Calculated properties

Crystal & Symmetry & Theory & Result \\
\hline
post-spinel V$_{2}$CaO$_{4}$ & - & r²SCAN+rVV10 & highest zone-centre line's slope with pressure 2.77 cm⁻¹ per GPa; highest zone-centre line's Grüneisen parameter 0.81; highest Raman-active line's slope with pressure 3.98 cm⁻¹ per GPa; least Grüneisen parameter of a zone-centre line above 50 cm⁻¹ -0.39; bulk modulus under hydrostatic pressure 189 GPa; highest vibration at Γ, without the longitudinal shift 647 cm⁻¹ \\
cubic Ni$_{7}$As & No. 225 & r²SCAN & highest zone-centre line's slope with pressure 3.42 cm⁻¹ per GPa; highest zone-centre line's Grüneisen parameter 2.30; least Grüneisen parameter of a zone-centre line above 50 cm⁻¹ 1.40; bulk modulus under hydrostatic pressure 205 GPa; highest vibration at Γ, without the longitudinal shift 306 cm⁻¹ \\